Calculated properties

crystal  symmetry  case  expt.  method  remark  result
Hf3Zr4Sn  Pmm2  -  -  r²SCAN+rVV10  -  density of states within about 0.2 eV of the Fermi level 0.879 states/eV per atom
CaTaO3  Pm-3m  +0.75% uniaxial strain along [110]  -  PBEsol  -  density of states within about 0.2 eV of the Fermi level 0.226 states/eV per atom; energy relative to the unstrained cell 0.180 meV/atom; uniaxial stress, positive in tension 0.640 GPa
Zr2TaNbN4  Pmm2  -  -  LDA  -  density of states within about 0.2 eV of the Fermi level 0.327 states/eV per atom
BaGe  Cmcm  -  -  rSCAN  -  density of states within about 0.2 eV of the Fermi level 0.259 states/eV per atom; mean Fermi velocity 3.441 10⁵ m/s
PtPd2RuSi4  Pm  -  -  PBE  -  density of states within about 0.2 eV of the Fermi level 0.397 states/eV per atom
NiAs-type RhBi  -  -  -  PBE  -  density of states within about 0.2 eV of the Fermi level 0.656 states/eV per atom; mean Fermi velocity 5.978 10⁵ m/s
rock-salt TiN  Fm-3m  -  shear modulus = 210 GPa (polycrystal, 298 K), Young's modulus = 440 GPa, C11 = 625 GPa (cubic), C12 = 171 GPa (cubic)  PBE  -  density of states within about 0.2 eV of the Fermi level 0.424 states/eV per atom; mean Fermi velocity 7.058 10⁵ m/s; shear modulus (Hill average) 184.3 GPa; Young's modulus (Hill average) 452.4 GPa; elastic constant C11 574.4 GPa; elastic constant C12 127.7 GPa
HgAlZr2O6  Pmm2  under 5 GPa pressure  -  PBEsol  -  density of states within about 0.2 eV of the Fermi level 0.214 states/eV per atom
MnS  P63/mmc  under 7.5 GPa pressure  MnS (α, Fm-3m) at ambient pressure: ordered moment = 5 μB (for Mn, low temperature, neutron diffraction)  LDA  -  density of states within about 0.2 eV of the Fermi level 0.364 states/eV per atom; largest spin moment on one atom 2.744 μB
Sc2Ru3Ni3C2  P-4m2  -  -  r2SCAN  -  density of states within about 0.2 eV of the Fermi level 0.613 states/eV per atom
HCoS2  Cmcm  -  -  LDA  -  density of states within about 0.2 eV of the Fermi level 0.241 states/eV per atom
RhPt  R-3m  on the lattice of CoPt  -  PBE  -  density of states within about 0.2 eV of the Fermi level 1.402 states/eV per atom; mean Fermi velocity 5.020 10⁵ m/s
LiHf5  P-62m  -  -  LDA (VWN)  -  density of states within about 0.2 eV of the Fermi level 1.149 states/eV per atom
BiS3  R3m  -  -  PBEsol  -  density of states within about 0.2 eV of the Fermi level 0.534 states/eV per atom; mean Fermi velocity 3.993 10⁵ m/s
ThAu  Cmcm  (001) in-plane biaxial strain of +3%, no out-of-plane cell relaxation  -  r2SCAN  -  density of states within about 0.2 eV of the Fermi level 1.114 states/eV per atom; mean Fermi velocity 3.192 10⁵ m/s; energy relative to the unstrained cell 28.87 meV/atom; mean in-plane stress, positive in tension 5.501 GPa
FeNiB2  Amm2  -  -  r2SCAN  -  density of states within about 0.2 eV of the Fermi level 0.268 states/eV per atom; mean Fermi velocity 4.643 10⁵ m/s; spin polarisation near the Fermi level 21.95 %; largest spin moment on one atom 1.423 μB
TaTi2Ni2Si3  Pm  in the HfTi2Ni2Si3 lattice  -  LDA  -  density of states within about 0.2 eV of the Fermi level 0.930 states/eV per atom
Cd2AsI  R-3m  -  -  PBE  -  density of states within about 0.2 eV of the Fermi level 0.241 states/eV per atom; mean Fermi velocity 5.745 10⁵ m/s
MoP  P63/mmc  -  -  optB88-vdW  doubtful: it relaxed to a cell whose proportions differ from the given one's by over 8%  density of states within about 0.2 eV of the Fermi level 0.798 states/eV per atom; mean Fermi velocity 4.172 10⁵ m/s
Ni3Zn3Ge2  Pm  ε_biax = +0.5% in the (001) plane  -  PBEsol  -  density of states within about 0.2 eV of the Fermi level 0.390 states/eV per atom; energy relative to the unstrained cell 0.325 meV/atom; mean in-plane stress, positive in tension 0.832 GPa
L12 TiPt3  Pm-3m  +1% biaxial strain in the (110) plane  -  PBE  doubtful: the k-mesh, or the interpolation on it, may be too coarse  density of states within about 0.2 eV of the Fermi level 0.335 states/eV per atom
ReMoTe4  -  isolated sheet  -  LDA  -  density of states within about 0.2 eV of the Fermi level 0.356 states/eV per atom
Pt6SnSi  P4/mmm  under 1.5 GPa pressure  -  PBE  -  density of states within about 0.2 eV of the Fermi level 0.332 states/eV per atom
ZrTiN2  R-3m  ε_biax = -0.8% in the (0001) plane  -  PBEsol  -  density of states within about 0.2 eV of the Fermi level 0.379 states/eV per atom; energy relative to the unstrained cell 2.008 meV/atom; mean in-plane stress, positive in tension -3.710 GPa
Ta2VSi6  C222  (001) in-plane biaxial strain of +3%, no out-of-plane cell relaxation  -  PBE  -  density of states within about 0.2 eV of the Fermi level 0.399 states/eV per atom; energy relative to the unstrained cell 30.90 meV/atom; mean in-plane stress, positive in tension 10.89 GPa
AuVO2  R-3m  -  -  PBE  -  density of states within about 0.2 eV of the Fermi level 0.460 states/eV per atom; mean Fermi velocity 3.140 10⁵ m/s; spin polarisation near the Fermi level 83.05 %
BaYAs  I4/mmm  (110) in-plane biaxial strain of +2%, no out-of-plane cell relaxation  -  PBE  -  density of states within about 0.2 eV of the Fermi level 1.062 states/eV per atom; energy relative to the unstrained cell 8.728 meV/atom; mean in-plane stress, positive in tension 2.305 GPa
W2N  I41/amd  in the Ti2N lattice  -  LDA  -  density of states within about 0.2 eV of the Fermi level 0.688 states/eV per atom
TaIrSi2  Pmn21  -  -  PBE  -  density of states within about 0.2 eV of the Fermi level 0.394 states/eV per atom
Ni3Cu3Sn2  Pmm2  at 6 GPa  -  PBE  -  density of states within about 0.2 eV of the Fermi level 0.510 states/eV per atom
Al2NP  R-3m  +1.5% uniaxial strain along [1-100], other dimensions held  -  PBEsol  -  density of states within about 0.2 eV of the Fermi level 0.203 states/eV per atom; mean Fermi velocity 8.107 10⁵ m/s; energy relative to the unstrained cell 1.233 meV/atom; uniaxial stress, positive in tension 2.494 GPa
WP  P-6m2  under 2.5 GPa pressure  -  WC  -  density of states within about 0.2 eV of the Fermi level 0.371 states/eV per atom; mean Fermi velocity 6.974 10⁵ m/s